First-principles data

Calculations on an O atom (bonded to 3 In; 3.00 Å from the defect) at interstitial H (charge +1; as a hydroxyl; nearest metals Zn at 2.4 Å, Zn at 2.5 Å, In at 2.6 Å, Ga at 2.9 Å and In at 3.0 Å) in amorphous InGaZnO4 quenched at 3 K/ps with LAK on r²SCAN geometries (remark: such values missed their lab check; a learned potential made the glass; includes a lasting rearrangement of the glass; the sign means little, as η is near 1) yield an electric quadrupole coupling constant C_Q of the O-17 nucleus of 3.05 MHz.